[HSE03] orthorhombic TiTaNbMo3 (space group No. 35): N(E) within ~0.2 eV of EF = 0.802 states/eV per atom
[r²SCAN] orthorhombic NbNi5 (space group No. 65): average volume per atom = 11.5 Å^3/atom
[GFN1-xTB (tight binding)] tetragonal Si5C (space group No. 119): average volume per atom = 17.9 Å^3/atom
[PET-OMAD-S (machine-learned potential)] tetragonal TiAgAl5 (space group No. 123) (remark: doubtful: it relaxed to a cell whose proportions differ from the given one's by over 8%): formation energy = -0.12 eV/atom
[HSE] Hf5Zr3S4 (space group Cm): formation energy = -1.18 eV/atom
[HSE] cubic CsRbV2N4 (space group No. 216), +2% uniaxial strain along [110], other dimensions held: computed direct band gap = 1.253 eV, strain energy Es = 4.138 meV atom⁻¹, uniaxial normal stress (compression negative) = 3.751 GPa
[v2-sregTM] rhombohedral Mg2CdZnO4 (space group No. 166), +1% uniaxial strain along [0001]: computed E_gap = 1.94 eV
[GLLB-SC] BeCdZn2S4 (space group I-42m): me* = 0.23 m₀
[r²SCAN] Sr2SiS4 (space group P21/m): average volume per atom = 24.6 Å^3/atom
[OFR2] GeSi2C2Sn (space group I-4m2): N(E) within ~0.2 eV of EF = 0.101 states/eV per atom
[MS2] hexagonal LiVTe2 (space group No. 194), +1% biaxial strain in the (0001) plane: average volume per atom = 21.3 Å^3/atom
[r²SCAN] cubic NiSn2 (space group No. 225): average volume per atom = 20.1 Å^3/atom
[r²SCAN] rhombohedral In4GaAsP4 (space group No. 160): lowest Γ-point phonon frequency excluding acoustic modes (imaginary reported as negative) = 37.69 1/cm, Tr(κL)/3 at 300 K = 21.98 W m-1 K-1, κL perpendicular to c at 300 K = 24.58 W m-1 K-1, lattice thermal conductivity (κxx + κyy + κzz)/3 at 300 K with one isotope per element = 22.11 W m-1 K-1
[GGA-PBEsol] monoclinic Cu2GeS3 (space group Cc), +1.5% biaxial strain in the (010) plane: strain energy Es = 3.824 meV atom⁻¹, average in-plane normal stress (+ tensile, − compressive) = 2.247 GPa
[GGA-PBEsol] Mg2ZnPb3Se3Te3 (space group P31m): me* = 0.16 m₀
[r²SCAN] tetragonal LaRhAl4Si2 (space group No. 123): crystal density = 4.645 g cm⁻³, nearest-neighbor distance averaged over all atoms = 2.550 angstrom, a-axis lattice constant = 4.254 angstrom, c = 8.017 angstrom, mean distance between the lanthanum site and the 16 closest atoms = 3.319 angstrom